Compound	Space group	Case	Method	Remark	Result
gas-phase reaction Ru(cymene)(chd) → Ru(chd) + cymene	-	chd: 1,3-cyclohexadiene, cymene: p-cymene	r²SCAN-D4//PBE0-D3(BJ)	not checked against measurements	enthalpy of reaction at 298 K 318.7 kJ mol⁻¹
the product complex of the gas-phase ligand exchange SiHCl3 + Al(N(CH3)2)3 → SiCl3N(CH3)2 + AlH(N(CH3)2)2	-	singlet	PBE0-D3(BJ)//ωB97X-D3(BJ)	not checked against measurements	ΔH(298 K) relative to separated reactants -56.9 kJ mol⁻¹
bare Ru(0001)	-	reaction HfCp(NMe2)3 → C11H22HfN3* + H* (by C-H scission; HfCp(NMe2)3 = (cyclopentadienyl)tris(dimethylamido)hafnium) at a full inhibitor layer of iodoethane (bound by EtI → C2H4* + I* + ½ H2; 2.5 per nm²), less one molecule per cell,, 1.57 nm² cell, gas at 10 Pa	transition-state theory on r²SCAN+rVV10	not checked against measurements; with estimated vibrations	Arrhenius parameter E<sub>a</sub> for the rate constant from the adsorbed state at 250 °C 0.95 eV; log10 of the forward prefactor in s⁻¹ at 250 °C, with the adsorbed state as the initial state 13.1; common logarithm of the forward reaction rate coefficient (per second, from the adsorbed state) at 250 °C 3.9; log10 of the reverse rate constant in s⁻¹ at 250 °C 6.8; base-10 logarithm of the reactive sticking coefficient, 250 °C 0.0
m-Hf<sub>0.75</sub>Zr<sub>0.25</sub>O<sub>2</sub> (space group P21/c) with uncompensated oxygen vacancies at 1.56% of oxygen sites	-	fully relaxed, single Hf<sub>24</sub>Zr<sub>8</sub>O<sub>63</sub> SQS	r²SCAN+rVV10	-	mean Born dynamical charge of Hf 5.20 e; mean Born dynamical charge of Zr 4.95 e; mean Born dynamical charge of O -2.61 e
clean W(110) surface	-	reaction HfCl4 → HfCl3* + Cl* at a full inhibitor layer of 1,3-dimethylimidazol-2-ylidene (bound by IMe → C5H7N2* + ½ H2; 3.4 per nm²), less one molecule per cell,, 1.48 nm² supercell	r²SCAN+rVV10	-	Hf–Cl distance of the forming or breaking bond in the activated complex 4.08 angstrom; Hf–W distance of the forming or breaking bond in the activated complex 3.22 angstrom; Cl–W distance of the forming or breaking bond in the activated complex 3.26 angstrom
protonolysis reaction AlH(CH<sub>3</sub>)<sub>2</sub>(g) + HCOOH(g) → Al(HCOO)(CH<sub>3</sub>)<sub>2</sub>(g) + H<sub>2</sub>(g)	-	-	transition-state theory with Eckart tunneling on PBE0-D3(BJ)//ωB97X-D3(BJ)	the same calculation in ωB97M-V missed its lab check on rates; in ωB97M-V at 300 °C it's limited by collisions, so only an upper bound; part of the path wasn't followed, so the barrier may be higher; overstated, as the saddle lies below the reactants	log₁₀[k<sub>∞</sub>(100 °C)/(cm³ molec⁻¹ s⁻¹)] -9.4; log₁₀[k<sub>∞</sub>(200 °C)/(cm³ molec⁻¹ s⁻¹)] -9.3; log₁₀[k<sub>∞</sub>(300 °C)/(cm³ molec⁻¹ s⁻¹)] -9.3; log₁₀[k<sub>∞</sub>(400 °C)/(cm³ molec⁻¹ s⁻¹)] -9.2
a-InGaZnO (In:Ga:Zn = 4:1:1)	-	O atom (bonded to 3 In and 1 Zn; 2.89 Å from the defect) at an O vacancy (charge 0; the missing O was bonded to 4 In; nearest metals In at 1.6 Å, In at 2.0 Å, In at 2.2 Å, In at 2.6 Å and Ga at 3.7 Å)	r²SCAN	not checked against measurements; a learned potential made the glass; it may ionize in a larger cell; with the core hole its sign may differ	initial-state O 1s core-level binding energy shift relative to the O average in the defect-free film 0.50 eV; initial-state O 1s core-level binding energy shift relative to the same atom in the defect-free structure 0.21 eV
polar orthorhombic (Pca21) HfO2	-	clamped to the polar phase's (001) plane at -2% biaxial strain, in its own lowest orientation	r²SCAN+rVV10	-	mean Bader charge on Hf atoms 2.73 e; mean Bader charge on O atoms -1.36 e
AlMe2Cl adsorbed on bare Si(100), with buckled dimers (p(2×2))	-	not dissociated, surface concentration 0.85E14 cm-2	RPA@PBEsol//r²SCAN+rVV10	not checked against measurements; partly dissociated, with a bond stretched by over 18%; counts from the monomer, though the vapour can be largely dimers; at best metastable, as a reacted form is lower in r2SCAN+rVV10	ΔE<sub>ads</sub> (negative means binding) -1.75 eV
pristine monolayer hexagonal BN (h-BN), free-standing, with a single titanium atom on it	-	-	RPBE on r²SCAN+rVV10 geometries	not checked against measurements; assumes that the spin changes freely	barrier to cross the sheet from its landing position 4.20 eV
gaseous Fe(acnac)2	-	acnac: 4-methylamino-3-penten-2-onato	r²SCAN-D4//PBE0-D3(BJ)	-	ΔE<sub>T</sub>–Q (E<sub>triplet</sub> − E<sub>quintet</sub>) 37.0 kJ mol⁻¹
Y adatom on free-standing h-BN monolayer containing a four-atom nanopore (one N and its three nearest neighbours) with O in place of its 6 rim atoms	-	-	RPBE on r²SCAN+rVV10 geometries	the same calculation in r2SCAN+rVV10 missed its lab check	E<sub>sheet</sub> + E<sub>free</sub> atom − E<sub>sheet</sub>+atom at the most stable site 1.02 eV; saddle-point energy for passing through, measured from the free-atom limit -0.77 eV; energy relative to an adatom on the pristine sheet at its deepest site -1.07 eV; ΔE<sub>TS</sub> for passing through the sheet (ref. adatom on pristine sheet) -0.83 eV
a-InGaZnO (In:Ga:Zn = 3:1:2)	-	O atom (bonded to 1 In and 2 Ga; 2.80 Å from the defect) at interstitial H (charge -1; as H on metal; nearest metals Ga at 1.8 Å, In at 1.8 Å, Zn at 2.9 Å, In at 3.0 Å and In at 3.3 Å)	HSE06 on r²SCAN geometries	such values missed their lab check; a learned potential made the glass; usually not the lowest form at this charge	NQCC C_Q for ¹⁷O 5.36 MHz
reaction Mo(cyclo[CCHCHCHCH])CpCl2* → MoCpCl2* + cyclo[CCHCHCHCH]* on Mo(110)	-	-	RPBE//rev-vdW-DF2	-	E<sub>a</sub> from the adsorbed reactant 0.96 eV
the gas-phase dissociation SFCl⁺ → SF⁺ + Cl	-	-	ωB97M-V//ωB97X-D3(BJ)	not checked against measurements	energy of dissociation at 0 K 3.35 eV
Al<sub>3</sub>Ni<sub>2</sub>	No. 164	randomly distributed Al vacancies, defect-to-lattice-site ratio 6.0:100, corresponding to 10% of the aluminum positions	r²SCAN on PBEsol geometries	-	approx. Al share of PDOS(E<sub>F</sub>) 15 %; approx. Ni share of PDOS(E<sub>F</sub>) 85 %
3-layer MoS<sub>2</sub> slab with the stacking sequence AbA BcB CbC	-	stacking listed bottom to top, anions in uppercase	r²SCAN+rVV10	-	separation of the closest atomic planes of layers 1 and 2 (numbered bottom to top) 3.099 angstrom; separation of the closest atomic planes of layers 2 and 3 (numbered bottom to top) 3.119 angstrom
α-cristobalite SiO2(101) with 4.9 single silanols per nm²	-	band of the O-H stretch of OH bonded to Si (one mode per cell) at the reacting site after the step O-H* + Mo(NtBu)2(NMe2)2 → O-Mo(NtBu)2(NMe2)* + HNMe2, 1.6 nm² cell	rev-vdW-DF2	not checked against measurements; the product may have lower forms	IR intensity per cell from the dynamic dipole normal to the surface 2.8 km/mol
Pd substituting for one Ni atom at a depth of 1.7 Å in Ni/Si-terminated NiSi(111)	-	cell edges b₀ < a₀ < c₀	r²SCAN+rVV10 on rescaled rev-vdW-DF2 geometries	the same calculation in rev-vdW-DF2 missed its lab check on pure metals	substitution energy ΔE<sub>sub</sub> (Pd source: solid Pd, Ni sink: bulk ferromagnetic Ni) 0.18 eV; E<sub>seg</sub> (vs. equivalent site 4.0 Å deep, negative when this site is preferred) -0.09 eV
ligand-exchange pathway from WCl<sub>5</sub> + Si<sub>2</sub>H<sub>6</sub> to WHCl<sub>4</sub> + SiH<sub>3</sub>SiH<sub>2</sub>Cl in the gas phase	-	-	transition-state theory with Eckart tunneling on r²SCAN-D4//ωB97X-D3(BJ)	not checked against measurements; strong spin-orbit coupling is left out	log₁₀[k<sub>∞</sub>(100 °C)/(cm³ molec⁻¹ s⁻¹)] -23.0; log₁₀[k<sub>∞</sub>(200 °C)/(cm³ molec⁻¹ s⁻¹)] -21.2; log₁₀[k<sub>∞</sub>(300 °C)/(cm³ molec⁻¹ s⁻¹)] -20.0; log₁₀[k<sub>∞</sub>(400 °C)/(cm³ molec⁻¹ s⁻¹)] -19.1
cubic rocksalt (B1) AlN with calcium and zirconium substituting 4.17% and 4.17% of the cations, respectively	-	fully relaxed, single Al<sub>44</sub>Ca<sub>2</sub>Zr<sub>2</sub>N<sub>48</sub> SQS	r²SCAN	the same calculation in r2SCAN+rVV10 missed its lab check	total energy relative to the wurtzite structure 341.7 meV per formula unit
ZnO in the P63mc structure containing 8.8×10²⁰ molybdenum impurities per cubic centimeter on 2.08% of the zinc lattice positions	-	neutral dopants on a regular lattice, r2SCAN cell of the dopant-free crystal, SOC off	r²SCAN	the same calculation in HSE06 missed its lab check	band-filling shift of the absorption edge for as many electrons in the rigid bands of the dopant-free host 1.648 eV; m*<sub>opt</sub> (undoped host, rigid bands, same electron concentration) 0.523 m0; unscreened free-carrier plasma energy from rigid filling of the undoped host's conduction bands to the same electron concentration 2.16 eV
low-density non-crystalline InGaZnO<sub>4</sub> (mass density 5.53 g/cm³)	-	O atom (bonded to 1 In, 1 Ga and 1 Zn; 3.93 Å from the defect) at an O vacancy holding one H (charge -1; as H on metal; the missing O was bonded to 1 In, 1 Ga and 2 Zn; nearest metals Zn at 1.9 Å, Ga at 1.9 Å, In at 2.3 Å, Zn at 2.4 Å and Ga at 3.5 Å)	r²SCAN	not checked against measurements; a learned potential made the glass; it may ionize in a larger cell; metals trap two of the electrons, and in HSE06 such forms are almost never as stable as charge +1; without the cell's charged background, about 0.2 eV higher per unit of positive charge; with the core hole its sign may differ	initial-state O 1s core-level binding energy shift relative to the O average in the defect-free film 0.35 eV; initial-state O 1s core-level binding energy shift relative to the same atom in the defect-free structure -0.07 eV
gas-phase dissociative ionization e⁻ + SiF3(NHtBu) → SiF3⁺ + NHtBu + 2 e⁻	-	-	PBE0-D3(BJ)//ωB97X-D3(BJ)	not checked against measurements	thermochemical onset at 0 K 13.91 eV